Crystal & System & Functional & Remark & Enthalpy relative to the separated reactants at 298 K [kJ/mol] \\
\hline
reactant adduct in the vapor-phase ligand-exchange step TaH(CH$_3$)$_2$Cl$_2$ + AlH$_3$ → TaH$_2$(CH$_3$)Cl$_2$ + AlH$_2$(CH$_3$) & singlet & ωB97M-V//ωB97X-D3(BJ) & not checked against measurements & -108.1 \\
reactant complex of the gas-phase protolysis Ir(acac)(cod) + HN(CH3)2 → Ir(N(CH3)2)(cod) + Hacac & singlet; Hacac: acetylacetone (enol), acac: acetylacetonate, cod: 1,5-cyclooctadiene & PW6B95-D3(BJ)//ωB97X-D3(BJ) & not checked against measurements & -14.0 \\
the reactant complex of the gas-phase protolysis MoCp2Cl2 + N2H4 → Mo(NH2NH)CpCl2 + CpH & singlet & ωB97M-V//ωB97X-D3(BJ) & not checked against measurements & -36.5 \\
intermediate of the proton-transfer (protolysis) reaction IrF$_5$I + HI → IrF$_4$I$_2$ + HF in the gas phase & quartet, whose only reacting bonds are the old Ir-F and the new H-F & ωB97M-V//ωB97X-D3(BJ) & not checked against measurements; strong spin-orbit coupling is left out & -116.3 \\
product complex of the gas-phase ligand exchange Ta((CH3)3CN)(N(CH3)2)3 + BCl3 → Ta((CH3)3CN)(N(CH3)2)2Cl + BCl2N(CH3)2 & singlet & PBE0-D3(BJ)//ωB97X-D3(BJ) & not checked against measurements & -265.9 \\
an intermediate of the gas-phase reaction Hf(N(CH3)2)3Cp + cyclo[NHSiH2NHSiH2] → Hf(NHSiH2NHSiH2N(CH3)2)(N(CH3)2)2Cp & singlet, with both the old and the new bonds, off the path; second reactant: a molecular model of a silazane ring of two Si; surface modeled: silicon nitride & PW6B95-D3(BJ)//ωB97X-D3(BJ) & not checked against measurements; a structure keeps a stray imaginary mode & -67.3 \\
product adduct in the gas-phase ligand-exchange reaction of Ta(CH$_3$)$_3$Cl$_2$ with Zn(C$_2$H$_5$)$_2$ to give Ta(C$_2$H$_5$)(CH$_3$)$_2$Cl$_2$ and Zn(C$_2$H$_5$)(CH$_3$) & singlet & PW6B95-D3(BJ)//ωB97X-D3(BJ) & not checked against measurements & -34.1 \\
reactant complex of the gas-phase abstraction Co(tmeda)Cl2 + CH3 → Co(CH3N(CH2)CH2CH2N(CH3)CH3)Cl2 + CH4 & triplet; tmeda: tetramethylethylenediamine & ωB97M-V//ωB97X-D3(BJ) & not checked against measurements; spin-contaminated & -42.2 \\
the product complex of the gas-phase ligand exchange SnCl2 + AlH(CH3)2 → SnHCl + Al(CH3)2Cl & singlet & PBE0-D3(BJ)//ωB97X-D3(BJ) & not checked against measurements & -151.5 \\
the reactant complex of the gas-phase ligand exchange Hf(N(CH3)2)3Cp + SiH2Cl2 → Hf(N(CH3)2)2CpCl + SiH2ClN(CH3)2 & singlet & ωB97M-V//ωB97X-D3(BJ) & not checked against measurements & -34.6 \\
product complex (PC) of the gas-phase protolysis reaction Sn(N(CH$_3$)$_2$)4 + N$_2$H$_4$ → Sn(N(CH$_3$)$_2$)3(NH$_2$NH) + HN(CH$_3$)$_2$ & singlet & ωB97M-V//ωB97X-D3(BJ) & not checked against measurements & -45.6 \\
pre-reactive complex for the protonolysis reaction Al(CH$_3$)$_3$ + CH$_3$SH → Al(CH$_3$S)(CH$_3$)$_2$ + CH$_4$ in the gas phase & singlet & PBE0-D3(BJ)//ωB97X-D3(BJ) & not checked against measurements & -60.7 \\
intermediate of the gas-phase ligand exchange PtH(CH3)2Cp + AlH3 → PtH2(CH3)Cp + AlH2(CH3) & singlet, with both the old and the new bonds & r²SCAN-D4//ωB97X-D3(BJ) & not checked against measurements & -49.1 \\
intermediate of the gas-phase protolysis Ru(C2H5)Cp(CO)2 + CH3CH(CH3)OH → Ru(CH3CH(CH3)O)Cp(CO)2 + C2H6 & singlet, in which the incoming O or N is bound to a CO's carbon, off the path & PW6B95-D3(BJ)//ωB97X-D3(BJ) & not checked against measurements & 43.4 \\
entrance-channel complex of the gas-phase protolysis reaction Ni(acac)2 + CH$_3$CH(CH$_3$)OH = Ni(CH$_3$CH(CH$_3$)O)(acac) + Hacac & triplet; Hacac: acetylacetone (enol), acac: acetylacetonate & PW6B95-D3(BJ)//ωB97X-D3(BJ) (ωB97X-V for some structures) & not checked against measurements; a ground state's spin is unsure & -58.7 \\
intermediate of the gas-phase ligand exchange Ru(CH3)Cp(CO)2 + Al(CH3)3 → Ru(CH3)2(CO)2 + Al(CH3)2Cp & singlet, with both the old and the new bonds & ωB97M-V//ωB97X-D3(BJ) & not checked against measurements & 41.7 \\